the reaction HCHO* → HCO* + H* on Ru(0001) precovered with 1.3 hfac per nm² (1.59 nm² cell, hfac: hexafluoroacetylacetonate) was studied in harmonic transition-state theory on r2SCAN+rVV10//rev-vdW-DF2 (remark: the same calculation in rev-vdW-DF2 missed its lab check on clean surfaces' barriers), where its log10(k_f/s⁻¹) at 200 °C equals 13.0, its log10(k_f/s⁻¹) at 300 °C equals 13.1, its log10(k_f/s⁻¹) at 400 °C equals 13.1 and its log10 of the backward rate constant in site⁻¹ s⁻¹ at 300 °C and unit coverages equals 7.6.
Within harmonic transition-state theory on RPBE//rev-vdW-DF2, the reaction Rh(acac)(cod)* → Rh(cyclo[CH2CH2CHCHCH2CHCHCH])(acac)* + H* on Rh(111) precovered with 15.9 Zn per nm² (1.57 nm² cell, acac: acetylacetonate, cod: 1,5-cyclooctadiene) (remark: may be too fast, as any rise to the separated fragments isn't counted; the reactant is unbound in this method, so this means little) is found to have a log10(k_f/s⁻¹) at 200 °C of -12.4, a log10(k_f/s⁻¹) at 300 °C of -7.9 and a log10(k_f/s⁻¹) at 400 °C of -4.7.
Within harmonic transition-state theory on optB88-vdW//rev-vdW-DF2, (CH3)2NNH2(ads) → N(CH3)2(ads) + NH2(ads) on Cp-precovered Mo(110) (2.3 (Cp) per nm²) (supercell area of 1.75 nm²) (remark: the same calculation in rev-vdW-DF2 missed its lab check on clean surfaces' barriers; may be too fast, as any rise to the separated fragments isn't counted) is found to have a log10(k_f/s⁻¹) at 200 °C of 11.9, a log10(k_f/s⁻¹) at 300 °C of 12.2 and a log10(k_f/s⁻¹) at 400 °C of 12.4.
the reaction HCOOH* → CHOH* + O* on Ir(111) precovered with 1.9 hfac per nm² (1.61 nm² cell, hfac: hexafluoroacetylacetonate) was studied in harmonic transition-state theory on RPBE//rev-vdW-DF2 (remark: the reactant is unbound in this method, so this means little), where its log10(k_f/s⁻¹) at 200 °C equals -4.7, its log10(k_f/s⁻¹) at 300 °C equals -1.9 and its log10(k_f/s⁻¹) at 400 °C equals 0.1.